[PET-MAD-S 1.6 (machine-learned potential)] ordered Mg₀.₄Zn₀.₆Se(100) (No. 119), thickness t = 8.1 Å: surface energy per unit area = 0.5 J m⁻²